Simulation summary

When the Ca–C complex (Ca_{Hf}–C_{O}) in monoclinic HfO2 (charge +2, at a 3-fold site of O, C1 symmetry, local vibrational mode: the highest of 2, mainly a stretch of O-C) is calculated with r²SCAN (remark: its lab check passed, but had no case like this), the isotope shift of the harmonic wavenumber (¹³C in place of ¹²C at the defect's C) is -31.1 cm-1 and the isotope shift of the harmonic wavenumber (¹⁸O in place of ¹⁶O at an O 1.29 Å from the defect's C) is -26.5 cm-1.